Relaxed structures from a DFT study of Al(CH3)3 adsorbed on Mo(321) precovered with 3.6 N(CH3)2 per nm²

They can include metastable forms and reference structures, such as a clean host or a free molecule. Learned potentials proposed many of the starting structures, and made any amorphous part.

A slab (AlC11H33Mo66N4), relaxed in rev-vdW-DF2 with the first 30 atoms held:
115
Lattice="9.9571 0 0 -1.9914 11.1768 0 0 0 27.5" pbc="T T F"
Mo 0 0 6
Mo 7.966 1.863 6
Mo 5.974 3.726 6
Mo 3.983 5.588 6
Mo 1.991 7.451 6
Mo 0 9.314 6
Mo 2.987 0.532 6.841
Mo 0.996 2.395 6.841
Mo 8.961 4.258 6.841
Mo 6.97 6.121 6.841
Mo 4.978 7.983 6.841
Mo 2.987 9.846 6.841
Mo 5.974 1.065 7.683
Mo 3.983 2.927 7.683
Mo 1.991 4.79 7.683
Mo 0 6.653 7.683
Mo 7.966 8.516 7.683
Mo 5.974 10.379 7.683
Mo 8.961 1.597 8.525
Mo 6.97 3.46 8.525
Mo 4.978 5.322 8.525
Mo 2.987 7.185 8.525
Mo 0.996 9.048 8.525
Mo -0.996 10.911 8.525
Mo 3.983 0.266 9.366
Mo 1.991 2.129 9.366
Mo 0 3.992 9.366
Mo 7.966 5.854 9.366
Mo 5.974 7.717 9.366
Mo 3.983 9.58 9.366
Mo 6.99 0.805 10.221
Mo 4.998 2.679 10.197
Mo 2.996 4.546 10.214
Mo 1.011 6.389 10.225
Mo -0.975 8.256 10.229
Mo 6.984 10.108 10.222
Mo 6.007 5.027 11.049
Mo 4.021 6.912 11.049
Mo 0.032 1.292 11.066
Mo 8.01 3.172 11.062
Mo 2.028 8.755 11.057
Mo 0.027 10.643 11.06
Mo 5.014 0.049 11.841
Mo 2.98 1.882 11.806
Mo 1.007 3.697 11.907
Mo -0.999 5.611 11.878
Mo 6.988 7.439 11.93
Mo 4.976 9.363 11.895
Mo 3.97 4.219 12.731
Mo 7.937 0.48 12.817
Mo 5.98 2.36 12.769
Mo 1.97 6.095 12.767
Mo 0.017 7.962 12.812
Mo 7.95 9.797 12.766
Mo 8.973 2.955 13.438
Mo 4.957 6.748 13.427
Mo 3.009 8.594 13.448
Mo 1.118 10.471 13.396
Mo 7.02 4.755 13.511
Mo 1.024 1.03 13.633
Mo 3.993 1.637 14.289
Mo 2.032 3.421 14.278
Mo 0.066 5.318 14.331
Mo 7.858 7.088 14.366
Mo 5.953 9.023 14.452
Mo 3.944 10.921 14.463
Al -0.726 9.717 15.185
H 0.069 1.302 15.56
N 6.881 5.425 15.565
H 4.983 6.442 15.584
H 6.536 2.583 15.813
H 2.661 6.17 15.795
H 4.912 4.683 15.931
C 0.636 0.417 15.958
N 5.054 1.099 16.039
N 1.327 4.543 15.991
H 3.342 8.231 16.023
C 5.519 5.589 16.077
N 4.763 9.813 16.116
H 8.766 4.813 16.275
C 7.09 8.221 16.273
H 7.942 7.515 16.448
H 1.422 0.774 16.637
C 5.862 2.192 16.589
C 7.737 4.94 16.646
C 2.188 5.577 16.59
H 7.823 11.106 16.563
H 7.918 0.291 16.74
H 0.067 2.989 16.729
H 1.503 11.013 16.718
C 3.882 8.836 16.769
H 1.187 9.044 16.803
H 7.438 9.129 16.784
H 5.208 3.009 16.946
H 6.273 7.809 16.881
H -0.104 7.867 16.921
C 0.096 8.948 16.855
C 4.132 0.643 17.088
C 0.797 3.722 17.092
H 7.42 3.968 17.058
H 2.976 5.111 17.215
H 5.507 5.858 17.153
H 1.6 6.254 17.239
C 5.374 10.624 17.172
H 3.487 1.481 17.423
H 4.457 8.145 17.418
H 3.142 9.341 17.412
H 6.456 1.861 17.461
H 7.765 5.665 17.486
H 1.617 3.175 17.597
H -0.253 9.424 17.789
H 6.061 10.024 17.796
H 0.307 4.356 17.857
H 4.604 11.02 17.852
H 4.675 0.287 17.985

A slab (AlC11H33Mo66N4), relaxed in rev-vdW-DF2 with the first 30 atoms held:
115
Lattice="9.9571 0 0 -1.9914 11.1768 0 0 0 27.5" pbc="T T F"
Mo 0 0 6
Mo 7.966 1.863 6
Mo 5.974 3.726 6
Mo 3.983 5.588 6
Mo 1.991 7.451 6
Mo 0 9.314 6
Mo 2.987 0.532 6.841
Mo 0.996 2.395 6.841
Mo 8.961 4.258 6.841
Mo 6.97 6.121 6.841
Mo 4.978 7.983 6.841
Mo 2.987 9.846 6.841
Mo 5.974 1.065 7.683
Mo 3.983 2.927 7.683
Mo 1.991 4.79 7.683
Mo 0 6.653 7.683
Mo 7.966 8.516 7.683
Mo 5.974 10.379 7.683
Mo 8.961 1.597 8.525
Mo 6.97 3.46 8.525
Mo 4.978 5.322 8.525
Mo 2.987 7.185 8.525
Mo 0.996 9.048 8.525
Mo -0.996 10.911 8.525
Mo 3.983 0.266 9.366
Mo 1.991 2.129 9.366
Mo 0 3.992 9.366
Mo 7.966 5.854 9.366
Mo 5.974 7.717 9.366
Mo 3.983 9.58 9.366
Mo 6.986 0.807 10.216
Mo 5 2.675 10.206
Mo 3.016 4.526 10.205
Mo 1.019 6.383 10.221
Mo -0.983 8.249 10.22
Mo 6.982 10.12 10.222
Mo 2.023 8.753 11.045
Mo 0.038 1.295 11.053
Mo 8.01 3.169 11.063
Mo 6.029 5.034 11.087
Mo 4.032 6.901 11.06
Mo 0.022 10.633 11.066
Mo 4.974 0.013 11.838
Mo 2.994 1.885 11.889
Mo 1.034 3.69 11.867
Mo -0.979 5.601 11.895
Mo 6.971 7.481 11.904
Mo 4.967 9.328 11.862
Mo 7.973 0.456 12.772
Mo 5.984 2.343 12.775
Mo 3.992 4.251 12.773
Mo 2.007 6.072 12.75
Mo -0.021 7.963 12.774
Mo 7.956 9.795 12.773
Mo 8.96 2.962 13.423
Mo 2.982 8.541 13.417
Mo 1.001 10.419 13.422
Mo 6.98 4.854 13.49
Mo 5.013 6.714 13.504
Mo 1.022 1.063 13.583
Mo 0.018 5.287 14.239
Mo 4.112 1.606 14.285
Mo 3.986 10.861 14.277
Mo 1.899 3.402 14.399
Mo 8.035 7.195 14.444
Mo 5.906 8.988 14.437
Al 4.378 4.135 15.482
H -1.068 9.886 15.581
N 1.043 1.739 15.673
H 9.035 2.617 15.733
H 0.655 8.016 15.931
N -0.597 6.304 16.001
H 3.263 8.133 15.951
N 7.325 8.508 15.987
N 4.548 9.824 16.05
H 2.711 0.523 16.182
H 4.858 1.017 16.245
H 1.289 4.389 16.168
C -0.173 2.128 16.392
C 4.907 2.139 16.368
C 2.396 4.369 16.407
C 8.143 9.669 16.36
H 7.453 0.494 16.538
H 5.967 2.366 16.541
H 7.522 10.569 16.481
H 8.228 4.601 16.564
H 2.624 5.424 16.61
C 1.894 1.08 16.672
C 0.318 7.256 16.652
C 3.591 8.901 16.679
H 9.3 1.248 16.848
C 8.858 5.373 17.026
H 6.277 6.971 16.963
H 2.698 9.445 17.044
C 4.991 10.813 17.044
H 1.204 6.734 17.056
H 0.051 2.836 17.212
C 5.131 4.938 17.156
H 6.226 4.95 17.204
C 6.791 7.901 17.204
H 1.319 0.36 17.276
H 4.347 2.326 17.296
H 2.479 3.799 17.346
H 4.756 5.961 17.304
H -1.298 9.481 17.319
H 2.324 1.81 17.381
H -0.254 4.886 17.547
H -0.177 7.754 17.505
H 4.036 8.366 17.54
H 6.128 0.011 17.636
H 6.086 8.563 17.727
H 8.266 5.888 17.8
H 5.723 10.4 17.76
H 7.606 7.69 17.918
H 4.77 4.341 18.011

A slab (AlC11H33Mo66N4), relaxed in rev-vdW-DF2 with the first 30 atoms held:
115
Lattice="9.9571 0 0 -1.9914 11.1768 0 0 0 27.5" pbc="T T F"
Mo 0 0 6
Mo 7.966 1.863 6
Mo 5.974 3.726 6
Mo 3.983 5.588 6
Mo 1.991 7.451 6
Mo 0 9.314 6
Mo 2.987 0.532 6.841
Mo 0.996 2.395 6.841
Mo 8.961 4.258 6.841
Mo 6.97 6.121 6.841
Mo 4.978 7.983 6.841
Mo 2.987 9.846 6.841
Mo 5.974 1.065 7.683
Mo 3.983 2.927 7.683
Mo 1.991 4.79 7.683
Mo 0 6.653 7.683
Mo 7.966 8.516 7.683
Mo 5.974 10.379 7.683
Mo 8.961 1.597 8.525
Mo 6.97 3.46 8.525
Mo 4.978 5.322 8.525
Mo 2.987 7.185 8.525
Mo 0.996 9.048 8.525
Mo -0.996 10.911 8.525
Mo 3.983 0.266 9.366
Mo 1.991 2.129 9.366
Mo 0 3.992 9.366
Mo 7.966 5.854 9.366
Mo 5.974 7.717 9.366
Mo 3.983 9.58 9.366
Mo 6.986 0.807 10.217
Mo 5 2.674 10.205
Mo 3.017 4.526 10.205
Mo 1.019 6.383 10.221
Mo -0.983 8.249 10.22
Mo 6.983 10.12 10.222
Mo 2.024 8.753 11.045
Mo 0.038 1.296 11.053
Mo 8.01 3.169 11.062
Mo 6.029 5.034 11.087
Mo 4.033 6.9 11.06
Mo 0.023 10.633 11.066
Mo 4.974 0.013 11.84
Mo 2.995 1.885 11.889
Mo 1.034 3.691 11.867
Mo -0.979 5.601 11.896
Mo 6.97 7.482 11.905
Mo 4.968 9.328 11.863
Mo 7.973 0.455 12.772
Mo 5.985 2.343 12.775
Mo 3.991 4.251 12.773
Mo 2.007 6.073 12.75
Mo -0.022 7.963 12.775
Mo 7.956 9.796 12.772
Mo 8.961 2.961 13.423
Mo 2.982 8.54 13.416
Mo 0.999 10.418 13.423
Mo 6.98 4.851 13.487
Mo 5.015 6.715 13.505
Mo 1.024 1.062 13.58
Mo 0.017 5.288 14.239
Mo 4.112 1.609 14.285
Mo 3.983 10.857 14.276
Mo 1.899 3.401 14.399
Mo 8.04 7.201 14.446
Mo 5.905 8.988 14.439
Al 4.377 4.138 15.477
H -1.185 10.008 15.522
N 1.042 1.738 15.669
H 9.032 2.615 15.719
H 3.263 8.118 15.943
N -0.6 6.298 16.005
H 0.644 8.016 15.95
N 7.334 8.519 15.989
N 4.537 9.818 16.05
H 2.711 0.525 16.185
H 1.284 4.38 16.17
H 4.849 1.03 16.252
C -0.182 2.117 16.379
C 4.905 2.151 16.37
C 2.392 4.362 16.405
C 8.148 9.677 16.367
H 5.967 2.371 16.542
H 7.436 0.487 16.554
H 8.219 4.596 16.559
H 2.62 5.418 16.605
C 1.893 1.083 16.673
C 0.324 7.239 16.658
C 3.586 8.885 16.673
H 7.512 10.521 16.671
H 9.286 1.232 16.818
C 8.852 5.364 17.025
H 1.22 6.712 17.034
H 6.311 6.973 16.985
H 2.69 9.422 17.042
C 5.122 4.961 17.143
C 4.962 10.807 17.051
H 0.033 2.817 17.209
H 6.217 4.967 17.201
C 6.815 7.911 17.213
H -1.157 9.428 17.222
H 1.318 0.363 17.277
H 4.346 2.345 17.298
H 2.48 3.794 17.345
H 4.752 5.989 17.265
H 2.32 1.816 17.38
H -0.261 4.87 17.543
H -0.155 7.712 17.534
H 4.037 8.349 17.53
H 6.089 0.005 17.626
H 6.106 8.571 17.734
H 8.265 5.878 17.802
H 5.679 10.392 17.782
H 7.637 7.716 17.923
H 4.749 4.383 18.005

A slab (AlC11H33Mo66N4), relaxed in rev-vdW-DF2 with the first 30 atoms held:
115
Lattice="9.9571 0 0 -1.9914 11.1768 0 0 0 27.5" pbc="T T F"
Mo 0 0 6
Mo 7.966 1.863 6
Mo 5.974 3.726 6
Mo 3.983 5.588 6
Mo 1.991 7.451 6
Mo 0 9.314 6
Mo 2.987 0.532 6.841
Mo 0.996 2.395 6.841
Mo 8.961 4.258 6.841
Mo 6.97 6.121 6.841
Mo 4.978 7.983 6.841
Mo 2.987 9.846 6.841
Mo 5.974 1.065 7.683
Mo 3.983 2.927 7.683
Mo 1.991 4.79 7.683
Mo 0 6.653 7.683
Mo 7.966 8.516 7.683
Mo 5.974 10.379 7.683
Mo 8.961 1.597 8.525
Mo 6.97 3.46 8.525
Mo 4.978 5.322 8.525
Mo 2.987 7.185 8.525
Mo 0.996 9.048 8.525
Mo -0.996 10.911 8.525
Mo 3.983 0.266 9.366
Mo 1.991 2.129 9.366
Mo 0 3.992 9.366
Mo 7.966 5.854 9.366
Mo 5.974 7.717 9.366
Mo 3.983 9.58 9.366
Mo 6.986 0.804 10.226
Mo 5.01 2.667 10.194
Mo 3.012 4.538 10.183
Mo 1.014 6.381 10.22
Mo -0.985 8.251 10.228
Mo 6.981 10.118 10.234
Mo 4.027 6.916 11.041
Mo 2.031 8.76 11.047
Mo 0.024 1.29 11.056
Mo 8.006 3.177 11.083
Mo 6.035 5.038 11.072
Mo 0.011 10.635 11.064
Mo 4.988 0.01 11.843
Mo 2.967 1.883 11.84
Mo 1.035 3.684 11.873
Mo -0.975 5.595 11.909
Mo 6.983 7.469 11.91
Mo 4.975 9.346 11.887
Mo 3.987 4.255 12.655
Mo 2.006 6.078 12.738
Mo 7.949 0.453 12.817
Mo 5.971 2.336 12.767
Mo -0.008 7.962 12.768
Mo 7.945 9.787 12.818
Mo 8.986 2.959 13.435
Mo 2.997 8.574 13.427
Mo 0.997 10.408 13.409
Mo 5.011 6.739 13.468
Mo 0.999 1.09 13.589
Mo 6.984 4.865 13.574
Mo 4.035 1.559 14.207
Mo 0.081 5.271 14.255
Mo 2.014 3.395 14.405
Mo 3.935 10.909 14.405
Mo 8.062 7.134 14.467
Mo 5.916 8.956 14.474
Al 4.574 4.287 15.16
H 0.887 8.115 15.581
N 1.051 1.805 15.676
H 9.143 2.876 15.743
H 7.188 4.526 15.791
H 3.31 8.098 15.839
N -0.341 6.422 15.992
H -1.08 9.485 15.957
H 2.597 0.43 16.15
N 7.185 8.221 16.068
N 4.646 9.731 16.111
C 5.078 0.959 16.155
H 4.443 1.891 16.252
C 6.244 4.157 16.27
H 1.882 4.403 16.34
C -0.161 2.237 16.377
C 0.721 7.372 16.375
H 6.054 1.323 16.504
C 2.991 4.375 16.515
H 6.46 3.125 16.573
H 1.669 6.833 16.55
H 5.686 6.848 16.633
C 3.611 8.819 16.623
C 1.825 1.03 16.656
H 9.204 1.365 16.705
C 8.109 9.184 16.685
H 7.835 0.1 16.921
H 4.65 0.266 16.895
H 3.195 5.409 16.854
H 8.574 4.87 17.042
H 2.716 9.374 16.964
H 7.593 10.098 17.009
C 6.507 7.415 17.092
H 1.172 0.332 17.208
H 6.136 4.774 17.176
C -0.609 5.627 17.203
H 0.084 2.839 17.274
H 0.465 7.895 17.316
C 5.186 10.467 17.26
H 2.307 1.688 17.405
H 3.166 3.694 17.364
H 0.315 5.12 17.541
H 3.977 8.222 17.48
H 7.2 6.704 17.561
H -1.362 8.74 17.572
H 6.094 8.039 17.899
H 5.759 9.813 17.934
H 4.38 10.908 17.871
H -0.92 6.277 18.043

A slab (AlC11H33Mo66N4), relaxed in rev-vdW-DF2 with the first 30 atoms held:
115
Lattice="9.9571 0 0 -1.9914 11.1768 0 0 0 27.5" pbc="T T F"
Mo 0 0 6
Mo 7.966 1.863 6
Mo 5.974 3.726 6
Mo 3.983 5.588 6
Mo 1.991 7.451 6
Mo 0 9.314 6
Mo 2.987 0.532 6.841
Mo 0.996 2.395 6.841
Mo 8.961 4.258 6.841
Mo 6.97 6.121 6.841
Mo 4.978 7.983 6.841
Mo 2.987 9.846 6.841
Mo 5.974 1.065 7.683
Mo 3.983 2.927 7.683
Mo 1.991 4.79 7.683
Mo 0 6.653 7.683
Mo 7.966 8.516 7.683
Mo 5.974 10.379 7.683
Mo 8.961 1.597 8.525
Mo 6.97 3.46 8.525
Mo 4.978 5.322 8.525
Mo 2.987 7.185 8.525
Mo 0.996 9.048 8.525
Mo -0.996 10.911 8.525
Mo 3.983 0.266 9.366
Mo 1.991 2.129 9.366
Mo 0 3.992 9.366
Mo 7.966 5.854 9.366
Mo 5.974 7.717 9.366
Mo 3.983 9.58 9.366
Mo 6.984 0.815 10.221
Mo 4.993 2.666 10.224
Mo 3.01 4.534 10.21
Mo 1.01 6.402 10.219
Mo -0.983 8.255 10.225
Mo 6.993 10.124 10.212
Mo 0.035 1.306 11.062
Mo 7.999 3.172 11.066
Mo 6.018 5.034 11.074
Mo 4.017 6.894 11.057
Mo 2.022 8.76 11.061
Mo 0.041 10.625 11.078
Mo 0.996 3.738 11.815
Mo 4.979 9.329 11.812
Mo 4.988 0.019 11.913
Mo 2.986 1.892 11.887
Mo -0.986 5.607 11.916
Mo 6.968 7.479 11.883
Mo 7.96 0.477 12.768
Mo 5.951 2.362 12.81
Mo 3.978 4.208 12.775
Mo 1.982 6.063 12.764
Mo -0.024 7.955 12.803
Mo 7.958 9.794 12.785
Mo 8.967 2.972 13.447
Mo 4.998 6.711 13.445
Mo 2.986 8.559 13.437
Mo 1.019 1.127 13.458
Mo 6.962 4.863 13.468
Mo 0.98 10.446 13.461
Mo 2.012 3.442 14.309
Mo 0.01 5.242 14.273
Mo 5.98 9.025 14.3
Mo 3.978 10.817 14.27
Mo 4 1.596 14.467
Mo 7.97 7.17 14.472
H 4.599 4.364 15.9
N 5.168 0.545 16.013
N 3.119 2.849 16.033
N -0.709 6.229 16.007
H 0.72 7.8 16.006
N 6.98 8.338 16.053
H -1.484 9.849 16.06
H 6.623 2.087 16.151
H 1.684 10.255 16.396
H 7.819 4.739 16.52
C 3.894 3.95 16.636
H 5.62 6.788 16.555
H 1.757 1.351 16.677
C 0.288 7.065 16.701
C 7.727 9.403 16.736
C 6.146 1.326 16.786
C 2.498 10.779 16.921
H 3.224 4.766 16.973
C 8.626 5.323 16.988
C 6.094 7.665 17.02
C 2.286 2.229 17.076
H 1.111 6.438 17.096
H 7.037 10.22 17.056
H 6.937 0.663 17.185
H 3.209 10.017 17.298
H -0.585 4.614 17.394
H 5.295 8.348 17.369
H 1.532 2.945 17.454
H 4.456 3.591 17.518
H -0.169 7.594 17.558
H 8.236 9.005 17.633
H 5.663 1.821 17.651
H 9.129 1.97 17.679
H 4.071 0.129 17.798
H 8.209 5.891 17.841
H 2.906 1.915 17.937
H 6.663 7.337 17.91
C 9.017 1.913 18.776
H -0.155 10.77 18.759
H 8.005 2.275 19.015
H -0.217 2.629 19.201
Al 9.351 0.09 19.443
H 4.946 10.303 19.444
C -0.733 10.684 19.694
H 6.09 9.071 20.036
H -0.641 9.645 20.046
C 5.857 10.147 20.043
H 1.773 0.149 20.431
H 5.593 10.408 21.083

A slab (C8H24Mo66N4), relaxed in rev-vdW-DF2 with the first 30 atoms held:
102
Lattice="9.9571 0 0 -1.9914 11.1768 0 0 0 27.5" pbc="T T F"
Mo 0 0 6
Mo 7.966 1.863 6
Mo 5.974 3.726 6
Mo 3.983 5.588 6
Mo 1.991 7.451 6
Mo 0 9.314 6
Mo 2.987 0.532 6.841
Mo 0.996 2.395 6.841
Mo 8.961 4.258 6.841
Mo 6.97 6.121 6.841
Mo 4.978 7.983 6.841
Mo 2.987 9.846 6.841
Mo 5.974 1.065 7.683
Mo 3.983 2.927 7.683
Mo 1.991 4.79 7.683
Mo 0 6.653 7.683
Mo 7.966 8.516 7.683
Mo 5.974 10.379 7.683
Mo 8.961 1.597 8.525
Mo 6.97 3.46 8.525
Mo 4.978 5.322 8.525
Mo 2.987 7.185 8.525
Mo 0.996 9.048 8.525
Mo -0.996 10.911 8.525
Mo 3.983 0.266 9.366
Mo 1.991 2.129 9.366
Mo 0 3.992 9.366
Mo 7.966 5.854 9.366
Mo 5.974 7.717 9.366
Mo 3.983 9.58 9.366
Mo 6.988 0.806 10.21
Mo 5.002 2.682 10.209
Mo 3.017 4.527 10.223
Mo 1.014 6.383 10.223
Mo -0.985 8.248 10.226
Mo 6.982 10.115 10.226
Mo 0.032 1.289 11.051
Mo 8.008 3.171 11.069
Mo 6.024 5.045 11.084
Mo 4.028 6.905 11.061
Mo 2.021 8.753 11.05
Mo 0.016 10.622 11.068
Mo 4.982 0.017 11.821
Mo 3.011 1.871 11.898
Mo 1.03 3.686 11.887
Mo -0.974 5.601 11.91
Mo 6.972 7.484 11.908
Mo 4.973 9.337 11.865
Mo 7.969 0.462 12.78
Mo 5.999 2.367 12.756
Mo 4.001 4.254 12.787
Mo 2.026 6.075 12.765
Mo -0.023 7.95 12.8
Mo 7.953 9.795 12.811
Mo 8.936 2.954 13.428
Mo 2.982 8.554 13.422
Mo 0.987 10.398 13.423
Mo 6.976 4.873 13.487
Mo 5.013 6.743 13.481
Mo 1.007 1.044 13.571
Mo 4.032 1.572 14.183
Mo 1.881 3.414 14.297
Mo 0.04 5.241 14.267
Mo 3.951 10.918 14.261
Mo 8.018 7.164 14.472
Mo 5.903 9.011 14.455
N 1.268 1.796 15.672
H -1.36 9.936 15.796
H 9.219 2.486 15.917
N -0.621 6.221 16.019
H 0.752 7.84 16.001
H 3.266 8.222 16.012
N 4.543 9.922 16.031
H 3.188 0.854 16.052
N 7.197 8.365 16.054
H 7.595 0.528 16.473
C 0.078 2.026 16.502
C 2.268 1.216 16.576
H 7.992 4.67 16.583
C 8.044 9.434 16.605
C 0.431 7.027 16.666
C 3.535 9.065 16.675
H 5.918 6.845 16.811
H 9.666 1.071 16.919
H 1.314 6.398 16.899
H 2.617 9.638 16.91
C 8.805 5.274 17.013
C 4.935 10.986 16.969
H 1.884 0.306 17.079
H 7.432 10.182 17.137
C 6.535 7.681 17.172
H 6.038 0.357 17.34
H -1.194 9.023 17.335
H 2.574 1.937 17.36
H 0.307 2.693 17.355
H -0.351 4.599 17.362
H 0.067 7.452 17.622
H 3.912 8.631 17.621
H 5.895 8.383 17.732
H 8.423 5.799 17.906
H 7.282 7.295 17.884
H 5.457 10.575 17.857
